cubic Cu [Fm-3m], pure shear stress on the (110) plane in the [001] direction
functional: PBEsol
remark: past the first instability in r2SCAN
true stress in shear at 17.5% strain: 14.0 GPa

SiC [P63mc], 6H polytype, in shear on (0001) along [1-100], other stresses relaxed
functional: r²SCAN
true stress in shear at 21% strain: 29.8 GPa
true stress in shear at 24.5% strain: 32.2 GPa
true stress in shear at 26.2% strain: 32.9 GPa
true stress in shear at 26.7% strain: 32.9 GPa

cubic AlP [F-43m], pure shear stress on the (111) plane in the [11-2] direction
functional: PBEsol
true stress in shear at 1.4% strain: 0.50 GPa
true stress in shear at 3.5% strain: 1.21 GPa
true stress in shear at 7% strain: 2.25 GPa
true stress in shear at 10.5% strain: 3.13 GPa
true stress in shear at 14% strain: 3.86 GPa
true stress in shear at 17.5% strain: 4.44 GPa

Co [P63/mmc], in shear on (10-10) along [-12-10], other stresses relaxed
functional: PBEsol
true stress in shear at 1.4% strain: 1.56 GPa
true stress in shear at 3.5% strain: 3.84 GPa
true stress in shear at 7% strain: 7.02 GPa
true stress in shear at 10.5% strain: 9.11 GPa
true stress in shear at 12.2% strain: 9.46 GPa
true stress in shear at 14% strain: 9.32 GPa

cubic CeO2 [Fm-3m], fluorite structure, (001)[100] shear, other stress components relaxed
functional: PBEsol
remark: past the first instability in r2SCAN
true stress in shear at 28% strain: 14.9 GPa
true stress in shear at 31.5% strain: 16.0 GPa
true stress in shear at 35% strain: 16.7 GPa
true stress in shear at 38.5% strain: 17.2 GPa
true stress in shear at 42% strain: 17.3 GPa
true stress in shear at 45.5% strain: 17.0 GPa

hexagonal InN [P6_3mc], WZ, (0001)[1-100] shear loading, other σij = 0
functional: r²SCAN
true stress in shear at 21% strain: 8.72 GPa
true stress in shear at 24.5% strain: 9.56 GPa
true stress in shear at 28% strain: 10.2 GPa
true stress in shear at 31.5% strain: 10.6 GPa
true stress in shear at 33.5% strain: 10.6 GPa
true stress in shear at 35% strain: 10.6 GPa

CdTe [F-43m], in shear on (110) along [1-10], other stresses relaxed
functional: RPBE
true stress in shear at 42% strain: 2.54 GPa
true stress in shear at 45.5% strain: 2.73 GPa

GaAs [F-43m], ordered alloy with Ge substituting for 1 of 8 Ga atoms, neutral Ga7GeAs8 supercell, space group F-43m, (111)[11-2] shear, all other stress components relaxed
functional: r²SCAN
true stress in shear at 42% strain: 5.62 GPa
true stress in shear at 45.5% strain: 5.70 GPa
true stress in shear at 49% strain: 5.58 GPa

TiN [Fm-3m], in shear on (111) along [11-2], other stresses relaxed
functional: RPBE
remark: past the first instability in r2SCAN
true stress in shear at 38.5% strain: 42.6 GPa
true stress in shear at 42% strain: 43.2 GPa
true stress in shear at 45.5% strain: 43.0 GPa
true stress in shear at 49% strain: 42.4 GPa
true stress in shear at 52.5% strain: 41.4 GPa

TaAl3 [I4/mmm], D022 structure, under a constant hydrostatic pressure of 4 GPa, in shear on (001) along [010], other stresses relaxed, stress and strain counted from the hydrostatic state
functional: PBEsol
remark: past the first instability in r2SCAN
true stress in shear at 24.5% strain: 19.3 GPa
true stress in shear at 28% strain: 19.8 GPa
true stress in shear at 31.5% strain: 19.3 GPa

NiAl3 [Pnma], cementite-type structure, axes c < a < b, in shear on (110) along [001], other stresses relaxed
functional: r²SCAN
true stress in shear at 1.4% strain: 1.18 GPa
true stress in shear at 3.5% strain: 2.91 GPa
true stress in shear at 7% strain: 5.48 GPa
true stress in shear at 8.8% strain: 6.46 GPa
true stress in shear at 10.5% strain: 7.37 GPa
true stress in shear at 12.2% strain: 8.20 GPa

cubic ZnS [F-43m], pure shear stress on the (111) plane in the [11-2] direction
functional: PBEsol
true stress in shear at 1.4% strain: 0.35 GPa
true stress in shear at 3.5% strain: 0.86 GPa
true stress in shear at 7% strain: 1.62 GPa
true stress in shear at 10.5% strain: 2.28 GPa
true stress in shear at 14% strain: 2.84 GPa
true stress in shear at 17.5% strain: 3.31 GPa

cubic GaN [F-43m], pure shear stress on the (111) plane in the [11-2] direction
functional: PBEsol
true stress in shear at 1.4% strain: 1.04 GPa
true stress in shear at 3.5% strain: 2.49 GPa
true stress in shear at 7% strain: 4.64 GPa
true stress in shear at 10.5% strain: 6.44 GPa
true stress in shear at 14% strain: 7.95 GPa
true stress in shear at 17.5% strain: 9.23 GPa

cubic GaSb [F-43m], pure shear stress on the (111) plane in the [1-10] direction
functional: PBEsol
true stress in shear at 21% strain: 3.69 GPa
true stress in shear at 24.5% strain: 3.72 GPa
true stress in shear at 28% strain: 3.62 GPa

Ni3Sn4 [C2/m], Ni3Sn4-type structure, axes b < c < a, β = 105°, in shear on (010) along [001], other stresses relaxed
functional: PBEsol
true stress in shear at 1.4% strain: 0.82 GPa
true stress in shear at 3.5% strain: 2.04 GPa
true stress in shear at 7% strain: 3.95 GPa
true stress in shear at 10.5% strain: 5.66 GPa
true stress in shear at 14% strain: 7.03 GPa
true stress in shear at 17.5% strain: 7.90 GPa

AlN [P6_3mc], ordered alloy with Sb substituting for 1 of 8 N atoms, wurtzite, charge-neutral Al8N7Sb supercell, space group P3m1, (10-10)[-12-10] shear, other stress components relaxed
functional: r²SCAN
true stress in shear at 19.2% strain: 9.75 GPa
true stress in shear at 20.1% strain: 9.69 GPa